Computed values

Crystal, System, Functional, Remark, Result
an isolated pair of neutral Br and Y atoms, "lowest electronic state found, head-on collision, by centre-of-mass energy", scalar-relativistic ωB97M-V, not checked against measurements, r_min at 1000 eV 0.626 Å; r_min at 3000 eV 0.4457 Å
pair of neutral Zr and Bi atoms in vacuum, "lowest electronic state found, head-on collision, by centre-of-mass energy", scalar-relativistic MP2, not checked against measurements, r_min at 300 eV 1.000 Å; r_min at 1000 eV 0.745 Å; r_min at 3000 eV 0.541 Å
pair of neutral Nb and Sb atoms in vacuum, "lowest electronic state found, head-on collision, by centre-of-mass energy", scalar-relativistic Hartree-Fock, not checked against measurements, r_min at 1 eV 2.274 Å; r_min at 3 eV 2.114 Å; r_min at 10 eV 1.838 Å; r_min at 30 eV 1.557 Å; r_min at 100 eV 1.240 Å; r_min at 300 eV 0.956 Å
pair of neutral P and Os atoms in vacuum, "lowest electronic state found, head-on collision, by centre-of-mass energy", scalar-relativistic CCSD(T), "not checked against measurements; lacks spin-orbit coupling, which matters here", r_min at 1 eV 1.628 Å; r_min at 3 eV 1.576 Å; r_min at 10 eV 1.459 Å; r_min at 30 eV 1.284 Å; r_min at 100 eV 1.040 Å; r_min at 300 eV 0.812 Å
pair of neutral Al and Hf atoms in vacuum, "lowest electronic state found, head-on collision, by centre-of-mass energy", scalar-relativistic Hartree-Fock, not checked against measurements, r_min at 300 eV 0.777 Å; r_min at 1000 eV 0.548 Å; r_min at 3000 eV 0.3796 Å
pair of neutral Si and Cs atoms in vacuum, "lowest electronic state found, head-on collision, by centre-of-mass energy", scalar-relativistic LDA, not checked against measurements, r_min at 1 eV 2.142 Å; r_min at 3 eV 1.973 Å; r_min at 10 eV 1.713 Å; r_min at 30 eV 1.439 Å; r_min at 100 eV 1.111 Å; r_min at 300 eV 0.815 Å
pair of neutral N and Ga atoms in vacuum, "lowest electronic state found, head-on collision, by centre-of-mass energy", scalar-relativistic ωB97M-V, not checked against measurements, r_min at 1 eV 1.429 Å; r_min at 3 eV 1.343 Å; r_min at 10 eV 1.186 Å; r_min at 30 eV 0.997 Å; r_min at 100 eV 0.759 Å; r_min at 300 eV 0.558 Å
pair of neutral Ne and Si atoms in vacuum, "lowest electronic state found, head-on collision, by centre-of-mass energy", scalar-relativistic PBE0, not checked against measurements, r_min at 1 eV 1.844 Å; r_min at 3 eV 1.536 Å; r_min at 10 eV 1.235 Å; r_min at 30 eV 1.001 Å; r_min at 100 eV 0.772 Å; r_min at 300 eV 0.557 Å
an isolated pair of neutral Li and Fe atoms, "lowest electronic state found, head-on collision, by centre-of-mass energy", scalar-relativistic r2SCAN, not checked against measurements, r_min at 1000 eV 0.2592 Å; r_min at 3000 eV 0.1491 Å
pair of neutral Ne and Ti atoms in vacuum, "lowest electronic state found, head-on collision, by centre-of-mass energy", scalar-relativistic ωB97M-V, not checked against measurements, r_min at 1 eV 1.925 Å; r_min at 3 eV 1.634 Å; r_min at 10 eV 1.360 Å; r_min at 30 eV 1.106 Å; r_min at 100 eV 0.810 Å; r_min at 300 eV 0.589 Å
an isolated pair of neutral Ar and Cs atoms, "lowest electronic state found, head-on collision, by centre-of-mass energy", scalar-relativistic CCSD(T), not checked against measurements, r_min at 1000 eV 0.602 Å; r_min at 3000 eV 0.4082 Å
an isolated pair of neutral Ne and Hf atoms, "lowest electronic state found, head-on collision, by centre-of-mass energy", scalar-relativistic Hartree-Fock, not checked against measurements, r_min at 1000 eV 0.507 Å; r_min at 3000 eV 0.3475 Å
pair of neutral H and Ru atoms in vacuum, "lowest electronic state found, head-on collision, by centre-of-mass energy", scalar-relativistic Hartree-Fock, not checked against measurements, r_min at 1 eV 1.216 Å; r_min at 3 eV 1.109 Å; r_min at 10 eV 0.923 Å; r_min at 30 eV 0.724 Å; r_min at 100 eV 0.515 Å; r_min at 300 eV 0.3435 Å
pair of neutral V and Rb atoms in vacuum, "lowest electronic state found, head-on collision, by centre-of-mass energy", scalar-relativistic CCSD(T), "not checked against measurements; less sure, as one determinant describes the pair poorly", r_min at 1 eV 2.257 Å; r_min at 3 eV 1.953 Å
pair of neutral Ar and K atoms in vacuum, "lowest electronic state found, head-on collision, by centre-of-mass energy", scalar-relativistic r2SCAN, not checked against measurements, r_min at 1000 eV 0.462 Å; r_min at 3000 eV 0.2987 Å
pair of neutral Na and Re atoms in vacuum, "lowest electronic state found, head-on collision, by centre-of-mass energy", scalar-relativistic MP2, not checked against measurements, r_min at 300 eV 0.744 Å; r_min at 1000 eV 0.529 Å; r_min at 3000 eV 0.3639 Å
pair of neutral Cr and Nb atoms in vacuum, "lowest electronic state found, head-on collision, by centre-of-mass energy", scalar-relativistic ωB97M-V, not checked against measurements, r_min at 1000 eV 0.585 Å; r_min at 3000 eV 0.4047 Å
pair of neutral Kr and Tl atoms in vacuum, "lowest electronic state found, head-on collision, by centre-of-mass energy", scalar-relativistic ωB97M-V, "not checked against measurements; lacks spin-orbit coupling, which matters here", r_min at 1 eV 2.551 Å; r_min at 3 eV 2.236 Å; r_min at 10 eV 1.876 Å; r_min at 30 eV 1.557 Å; r_min at 100 eV 1.231 Å
pair of neutral Ru and Cs atoms in vacuum, "lowest electronic state found, head-on collision, by centre-of-mass energy", scalar-relativistic MP2, not checked against measurements, r_min at 1000 eV 0.718 Å; r_min at 3000 eV 0.519 Å
an isolated pair of neutral Kr and Hg atoms, "lowest electronic state found, head-on collision, by centre-of-mass energy", scalar-relativistic LDA, not checked against measurements, r_min at 1 eV 2.462 Å; r_min at 3 eV 2.159 Å; r_min at 10 eV 1.815 Å; r_min at 30 eV 1.516 Å; r_min at 100 eV 1.210 Å; r_min at 300 eV 0.959 Å
pair of neutral Ar and I atoms in vacuum, "lowest electronic state found, head-on collision, by centre-of-mass energy", scalar-relativistic PBE0, not checked against measurements, r_min at 1 eV 2.485 Å; r_min at 3 eV 2.176 Å; r_min at 10 eV 1.818 Å; r_min at 30 eV 1.488 Å; r_min at 100 eV 1.160 Å; r_min at 300 eV 0.862 Å
an isolated pair of neutral B and Cs atoms, "lowest electronic state found, head-on collision, by centre-of-mass energy", scalar-relativistic ωB97M-V, not checked against measurements, r_min at 3000 eV 0.260 Å
pair of neutral Te and Ta atoms in vacuum, "lowest electronic state found, head-on collision, by centre-of-mass energy", scalar-relativistic Hartree-Fock, "not checked against measurements; lacks spin-orbit coupling, which matters here", r_min at 1 eV 2.083 Å; r_min at 3 eV 2.003 Å; r_min at 10 eV 1.818 Å; r_min at 30 eV 1.578 Å; r_min at 100 eV 1.272 Å
an isolated pair of neutral Nb and Tc atoms, "lowest electronic state found, head-on collision, by centre-of-mass energy", scalar-relativistic r2SCAN, not checked against measurements; r2SCAN's free Tc atom has a configuration that isn't the lowest in CCSD(T), r_min at 1 eV 1.583 Å; r_min at 3 eV 1.544 Å; r_min at 10 eV 1.452 Å; r_min at 30 eV 1.310 Å; r_min at 100 eV 1.105 Å; r_min at 300 eV 0.901 Å